Simulation summary

We ran HSE06 on cubic Cd1 La3 O4 [Pm-3m] and found that its calculated VBM–CBM gap is 0.00 eV.

We ran BLYP on cubic Hg3 Pb1 S4 [P-43m] and found that its cell volume per atom is 31.2 Å^3/atom.

We ran PBEsol on tetragonal P3 Rh4 Sr1 [P4/mmm] and found that its density of states within about 0.2 eV of the Fermi energy is 0.351 states/eV per atom.

When Ti10TaNb [C2/m] (+3.6% biaxial strain in the (001) plane) is calculated with LDA, the density of states within about 0.4 eV of the Fermi energy is 1.767 states/eV per atom.

We ran PBEsol on inverse spinel Mg2TiO4 [Imma] (biaxial ε∥ = -1.5%, (001) plane) and found that its length of lattice vector a is 5.840 Å, its b lattice parameter is 5.871 Å, its c is 8.616 Å, its ρ is 3.608 g/cm³, its mean nearest-neighbor separation is 1.963 Å and its d_min(Ti–first shell) is 1.928 Å. Measurements on unstrained Mg2TiO4 (spinel, Fd-3m) find a density of 3.53 g/cm³ (X-ray density).

When trigonal C1 Mo1 N1 Ta1 [P3m1] is calculated with PET-OMat-S (machine-learned potential) (remark: without LO-TO splitting), the top zone-centre optical mode is 701 cm⁻¹.

When tetragonal Au1 Bi1 Sn1 [I4mm] is calculated with r²SCAN+rVV10, the density of states within about 0.2 eV of the Fermi energy is 0.388 states/eV per atom and the mean Fermi speed is 9.276 10⁵ m/s.

When tetragonal F6 Mg1 Zr1 [P4/mmm] (biaxial ε∥ = +0.8%, (001) plane) is calculated with OFR2, the cell volume per atom is 16.7 Å^3/atom.

When orthorhombic Cu1 Ga1 Se2 [Ibam] is calculated with r²SCAN+D3(BJ), the ρ is 5.605 g/cm³, the mean nearest-neighbor separation is 2.466 Å, the length of lattice vector a is 5.310 Å, the b lattice parameter is 11.09 Å, the c is 5.861 Å and the mean bond length between the Cu site and its 8 nearest neighbours is 2.650 Å. In the lab, Cu1 Ga1 Se2 (chalcopyrite, I-42d) shows a density of 5.56 g/cm³.

We ran PBEsol on tetragonal Mg1 Na2 S4 Sn1 [I-4] and found that its cell volume per atom is 25.1 Å^3/atom.

When rhombohedral ordered Sr0.5Ca0.5O [R-3m] ((0001) in-plane biaxial strain of +2%, no out-of-plane cell relaxation) is calculated with PET-OMat-S+D3(BJ) (machine-learned potential), the E_strain is 8.811 meV atom⁻¹ and the average in-plane stress (tensile positive) is 4.372 GPa.

When La3TiO4Cl5 [Pnma] is calculated with DD-r²SCANH+SOC, the calculated minimum direct band gap is 5.940 eV.

We ran HSE06 on tetragonal Cu4 Sb1 Sn1 [P4mm] and found that its stiffness matrix element C33 is 169.5 GPa, its stiffness matrix element C44 is 28.10 GPa, its Poisson's ratio (Hill) is 0.329, its polycrystalline P-wave velocity is 4.046 km/s, its polycrystalline shear wave velocity is 2.040 km/s and its θD from elastic constants is 268.9 K.

We ran rev-vdW-DF2 on triclinic H3 Se2 [P1] and found that its cell volume per atom is 16.8 Å^3/atom.

When cubic Ni1 Zn7 [Fm-3m] (biaxial ε∥ = -1.2%, (111) plane) is calculated with r²SCAN, the cell volume per atom is 13.1 Å^3/atom.

When monoclinic C6 F1 I2 N3 O6 [C2] (uniaxial [001] strain of -1%) is calculated with HSE06+D3, the cell volume per atom is 17.0 Å^3/atom.

When hexagonal Pt1 Se8 Ta2 W1 [P-6m2] is calculated with rev-vdW-DF2, the formation energy from the elements is -0.51 eV atom⁻¹.

We ran r²SCAN on rhombohedral ordered Cd0.25Hg0.75S [R3m] (uniaxial [1-100] strain of +2.4%) and found that its E_strain is 2.034 meV atom⁻¹ and its uniaxial stress (+ tensile, − compressive) is 1.106 GPa.

When cubic Cr1 Nb2 Ru1 [Fm-3m] is calculated with LDA, the density of states within about 0.2 eV of the Fermi energy is 0.513 states/eV per atom.

We ran BLYP on trigonal F6 Hf1 In1 Na1 [P312] (biaxial ε∥ = +3%, (10-10) plane) and found that its calculated minimum direct band gap is 4.750 eV.

When orthorhombic Cr1 Ru3 [Imm2] is calculated with LDA, the density of states within about 0.2 eV of the Fermi energy is 1.006 states/eV per atom and the mean Fermi speed is 4.045 10⁵ m/s.

We ran SCAN0 on trigonal Cd2 Mg1 S6 Zn3 [P3m1] (biaxial ε∥ = -1%, (11-20) plane) and found that its calculated minimum direct band gap is 3.489 eV.

We ran LDA on rhombohedral Ta2 V3 W1 [R-3m] (biaxial ε∥ = -1%, (11-20) plane) and found that its cell volume per atom is 14.7 Å^3/atom.

When tetragonal Ca1 La1 Zn1 [I4mm] is calculated with LDA (VWN), the density of states within about 0.2 eV of the Fermi energy is 0.884 states/eV per atom and the mean Fermi speed is 2.696 10⁵ m/s.

We ran BEEF-vdW on rhombohedral Br6 Li2 Pd1 [R-3] and found that its formation energy from the elements is -1.01 eV atom⁻¹.

When trigonal H2 La2 S1 Te1 [P-3m1] (uniaxial [1-100] strain of +1%) is calculated with evGW0@r²SCAN, the calculated minimum direct band gap is 3.193 eV.

We ran PET-OMat-S (machine-learned potential) on W4IrPt3 [Fmm2] and found that its cell volume per atom is 15.4 Å^3/atom.

We ran r²SCAN+D4 on triclinic C6H8I4Hg2N2 [P-1] (at 2 GPa) and found that its cell volume per atom is 15.7 Å^3/atom.

When monoclinic As1 Sb2 Se2 [C2/m] is calculated with r²SCAN (remark: doubtful: it includes the strain energy of another functional's geometry), the formation energy from the elements is -0.19 eV atom⁻¹.

When tetragonal Ag1 In1 Sn1 [P4mm] (at 4 GPa) is calculated with r²SCAN, the cell volume per atom is 21.7 Å^3/atom.

We ran r²SCAN on tetragonal ordered In0.4Ga0.6As0.8Sb0.2 [I-4m2] (ε = +2% along [100], all other strain components zero) and found that its E_strain is 3.431 meV atom⁻¹ and its uniaxial stress (+ tensile, − compressive) is 2.132 GPa.

We ran WC on trigonal Ga2 Mn1 Rh3 [P-3m1] (parallel spins) and found that its highest spin moment of any atom is 3.577 μB.